{"compound": "amorphous InGaZnO4 (cooled at 270 K/ps)", "system": "O atom (bonded to 1 In, 1 Ga and 1 Zn at 1.83 to 2.18 Å), defect-free, quenched sample 3", "method": "r²SCAN with semicore states", "remark": "such values missed their lab check; a learned potential made the glass", "nuclear quadrupole coupling constant C_Q of ¹⁷O [MHz]": -4.37}